[r2SCAN+rVV10] TaCoNi2 (space group P4/mmm): density of electronic states g(E) within roughly 0.2 eV on either side of the Fermi level = 0.180 states/eV per atom, average band velocity magnitude at EF = 3.572 10⁵ m/s